First-principles data

We ran r2SCAN on AgZnGaTe3 (space group C2221) and found that its net magnetization is 0.00 μB per atom.
When Sr2Bi2S5 (space group P-3m1) is calculated with vdW-DF-cx, the net magnetization is 0.00 μB per atom.